Simulation summary

Calculations on the reaction Al(CH3)3* → Al(CH3)2* + CH3* on Al/Ir-terminated IrAl(110) precovered with 7.8 Cl per nm² (1.02 nm² cell) with harmonic transition-state theory on RPBE//rev-vdW-DF2 (remark: the layer rearranges into a higher form than its reference, and a lower one may exist; only an estimate, as no saddle converged) yield a log10(k_rev/s⁻¹) at 300 °C, per site at unit coverages of 10.1.
With DFT (r2SCAN), we obtain for an O vacancy with 2 La substituting for 2 neighboring Hf near the a-HfO₂/a-In₂O₃ interface (at a depth of 5.4 Å in amorphous HfO₂ from interface 1) (remark: one site in one model; a metastable level in HSE06; involves a charge at which the stack's own anions bond to each other; the same calculation in HSE06 missed its lab check) an ε(+2/+1) − E_VBM, a-In₂O₃ of 0.80 eV.
With HSE06 on r2SCAN+rVV10 geometries, we obtain for Hf₀.₅Zr₀.₅O₂ in the tetragonal P42/nmc phase with 12.5% lanthanum and 6.25% tungsten substitution on the cation sublattice (fully relaxed, single Hf₁₃Zr₁₃La₄W₂O₆₄ SQS) (remark: not checked against measurements; the tetragonal cell is distorted, and is tetragonal only on average) a HOMO energy relative to the polar Pca2_1 phase, anion-aligned of -0.06 eV and a ΔE_CBM vs polar Pca21 phase (anion alignment) of 0.41 eV.
With r2SCAN+rVV10, we obtain for fluorinated h-La₂O₃(0001) with F, rearranged, in which 3.3 O/nm² have each become 2 F (lateral cell area of 1.20 nm²) (remark: a rebuilt layer, which a real surface needn't reach; the slab may be too thin) an E_VBM − E_vac for the upper half of the slab of -6.57 eV and a conduction band minimum of the slab's upper half relative to vacuum of -1.44 eV.
With ωB97M-V//ωB97X-D3(BJ), we obtain for gaseous SbH(NHtBu) (name: (tert-butylamido)hydridoantimony) (remark: not checked against measurements) an adiabatic electron affinity of 1.12 eV.
With DFT-LDA, we obtain for layered h-AlN (constrained flat) with 25% Y on the cation sublattice and the dopants successively filling adjacent c-planes (unstrained Al₃₆Y₁₂N₄₈ supercell) (remark: not checked against measurements) a relative energy (wurtzite phase = 0) of 270.7 meV per formula unit.
With rev-vdW-DF2, we obtain for the band of the antisymmetric C-H stretch of CH3 bonded to N (the lower in wavenumber of 2 such; 3 modes per cell) at the reacting site after the step N-H* + Hf(NEtMe)4 → N-Hf(NEtMe)3* + HNEtMe on NH₂/H-terminated Si(100)-(2×1) (one of each per dimer, all NH₂ on the same side of the dimer row) (lateral cell size 1.2 nm²) (remark: the product may have lower forms) a mean length of the bonds involved in the stretch of 1.111 Å.
With PBEsol on HSE06 geometries, we obtain for an aluminum-on-hafnium substitution adjacent to a nitrogen-on-oxygen substitution in ordered Hf₀.₅Zr₀.₅O₂ in Pc (polar orthorhombic phase, Hf and Zr in alternate (001) planes, charge +3, spin 1/2, on the O site with 2 Hf and 1 Zr at a mean 2.11 Å, about C1 symmetry, nucleus: Al with 4 O at 1.79 to 1.89 Å, 1 N at 1.94 Å, 1 Hf at 2.91 Å and 1 Zr at 2.93 Å, part of the defect, 1.94 Å from the atom with the most spin) (remark: the isotropic part lacks core polarization) a ²⁷Al isotropic hyperfine coupling constant of 39.1 MHz and a ²⁷Al anisotropic hyperfine constant b (A∥ = a + 2b) of 5.10 MHz.
Calculations on the gas-phase dissociative ionization e⁻ + Ti(MeCp)H3 → TiH3⁺ (rearranged) + MeCp + 2 e⁻ with ωB97M-V//ωB97X-D3(BJ) (remark: not checked against measurements; unsure, as CCSD(T) disagrees) yield a thermodynamic energy threshold E_thr at 0 K of 10.85 eV.
With r2SCAN+rVV10, we obtain for anatase TiO₂ co-doped with 1 B on Ti and 1 F on O sites per 16 formula units (lowest-energy configuration found, zero stress, space group P1, axes of the ideal anatase cell with a ≤ b) (remark: not checked against measurements; includes local shifts around the defects) a mean Ti polar displacement ⟨ua⟩ of 0.006 Å, an average b-axis polar displacement of titanium atoms of 0.005 Å and an average polar displacement of Ti along c of 0.017 Å.
With hybrid DFT (HSE06), we obtain for V_Si near the interface of HfO₂ over SiO₂ on Si(001) (4.4 Å into the Si from interface 1, upper (001) face of Si against SiO₂, site bonded to 4 Si, EF at the Si VBM, vs. Si) (remark: one site in one model; the defect moves or rebonds away from this site; not checked against measurements) a defect formation energy E_f for q = -2 of 5.67 eV.
Calculations on gold diffusing interstitially in cubic Ni₃Si in Pm-3m with DFT (r2SCAN) yield a Bader charge of Au in the lowest-energy configuration of -0.60 e, a magnetic moment of the gold atom in the minimum-energy configuration of 0 μB, a defect-induced volume change upon relaxation, lowest-energy state of 26.3 Å3, a minimum Au-Ni distance in the ground state of 2.55 Å and a minimum Au-Si distance in the ground state of 2.62 Å.